Computed values

PBEsol predicts that ScBiO3 (Cc) (uniaxial strain ε = +1.5% along [001]) has an E(ε) − E(0) of 1.558 meV per atom and a tension-positive uniaxial stress of 2.645 GPa. SevenNet-0 (machine-learned potential) gives L12 FePt3 ((001) biaxial strain, ε = -0.8%) (remark: not the ground state) an E(ε) − E(0) of 1.064 meV per atom and a ⟨σ∥⟩ (tension positive) of -1.490 GPa. SevenNet-0 (machine-learned potential) predicts that Ta6V2Pd (Immm) (+1.5% axial strain along [010] at fixed cross-section) (remark: doubtful: it relaxed to a cell whose proportions differ from the given one's by over 8%) has an E(ε) − E(0) of 2.841 meV per atom and a tension-positive uniaxial stress of 3.490 GPa. PBEsol gives La4Ti3O12 (R-3) (biaxially strained by -3% in the (11-20) plane, cell otherwise fixed) (remark: doubtful: two programs disagree under PBEsol) an E(ε) − E(0) of 28.83 meV per atom. r²SCAN+D3(BJ)-ATM gives β-molybdenum monoboride (Cmcm) (uniaxial strain ε = -0.8% along [010]) an E(ε) − E(0) of 0.914 meV per atom and a tension-positive uniaxial stress of -3.661 GPa. PBEsol predicts that Rb2CsNbO4 (I-42m) (shear strain of +1.5% between the [001] and [100] directions) has an E(ε) − E(0) of 0.215 meV per atom and a shear component of the stress tensor of 0.185 GPa. SevenNet-l3i5 (machine-learned potential) gives NbW3Ni4Ge4 (Pm) (+0.75% biaxial strain in the (001) plane) an E(ε) − E(0) of 0.955 meV per atom and a ⟨σ∥⟩ (tension positive) of 1.457 GPa. WC predicts that Sr2Au2PAs (P-6m2) (+1.2% uniaxial strain along [11-20]) has an E(ε) − E(0) of 1.283 meV per atom and a tension-positive uniaxial stress of 1.500 GPa. PET-OMat-S (machine-learned potential) gives Mn4NiAl5 (P4/mmm) ((100) biaxial strain, ε = -2%) an E(ε) − E(0) of 9.578 meV per atom and a ⟨σ∥⟩ (tension positive) of -5.956 GPa. MACE-MPA-0 (machine-learned potential) gives CoGaGe (Pnma) ((001) biaxial strain, ε = -0.75%) an E(ε) − E(0) of 0.948 meV per atom and a ⟨σ∥⟩ (tension positive) of -1.380 GPa. BLYP predicts that Ca2Au5Al2 (P4/mmm) (-1% biaxial strain in the (100) plane) has an E(ε) − E(0) of 0.257 meV per atom and a ⟨σ∥⟩ (tension positive) of -0.535 GPa. MACE-MPA-0 (machine-learned potential) predicts that Fe14CoNi (I4/mmm) ((001) biaxial strain, ε = +2%) has an E(ε) − E(0) of 7.522 meV per atom and a ⟨σ∥⟩ (tension positive) of 5.059 GPa. PET-OMAD-S (machine-learned potential) gives BeCd3S4 (I-42m) (+1% uniaxial strain along [110]) an E(ε) − E(0) of 0.457 meV per atom and a tension-positive uniaxial stress of 0.688 GPa. PET-MAD-S 1.6 (machine-learned potential) gives ScAg2O4 (I41/a) (uniaxial strain ε = +1.5% along [001]) an E(ε) − E(0) of 1.750 meV per atom and a tension-positive uniaxial stress of 3.177 GPa. SevenNet-l3i5 (machine-learned potential) gives PtNi4Al5 (P4/m) ((001) biaxial strain, ε = -2%) an E(ε) − E(0) of 1.355 meV per atom and a ⟨σ∥⟩ (tension positive) of -0.713 GPa. MEAM (force field) predicts that B19 VPt (+3.6% axial strain along [100] at fixed cross-section) has an E(ε) − E(0) of 24.13 meV per atom and a tension-positive uniaxial stress of 13.63 GPa.